Simulation summary

* rhombohedral NaLiTa<sub>2</sub>O<sub>6</sub> (space group R3, #146): HSE (remark: doubtful: it includes the strain energy of another functional's geometry) energy of mixing from LiTaO3 and NaTaO3 in the R3c structure 18.61 meV/atom